r²SCAN molecular dynamics predicts that the recoil ejection of Cl from the surface of initially bare α-Al2O3(0001), then modified (added HCl: 0.7 per nm²) (kick along the outward normal to the Cl atom, which has 1 Cl-Al bond to the surface and is outermost, 1.37 nm² cell at 0 K, one trajectory after a recoil of 6.718 eV) has an attractive force drawing Cl back to the surface after 8.79 fs of 2.67 eV/Å, an attractive force drawing Cl back to the surface after 19.29 fs of 2.31 eV/Å, an attractive force drawing Cl back to the surface after 29.79 fs of 1.76 eV/Å, an attractive force drawing Cl back to the surface after 41.79 fs of 1.27 eV/Å and an attractive force drawing Cl back to the surface after 55.29 fs of 0.84 eV/Å.
r²SCAN molecular dynamics gives the recoil ejection of Cl from the surface of chlorinated rutile TiO2(110), with 2.6 terminal Cl and 2.6 bridging Cl per nm² (kick along the outward normal to the Cl atom, which has 1 Cl-Ti bond to the surface and is outermost, 1.15 nm² cell at 0 K, one trajectory after a recoil of 4.646 eV) an attractive force drawing Cl back to the surface after 10.49 fs of 2.59 eV/Å, an attractive force drawing Cl back to the surface after 23.58 fs of 2.16 eV/Å, an attractive force drawing Cl back to the surface after 40.05 fs of 1.48 eV/Å, an attractive force drawing Cl back to the surface after 58.05 fs of 0.87 eV/Å and an attractive force drawing Cl back to the surface after 82.05 fs of 0.33 eV/Å.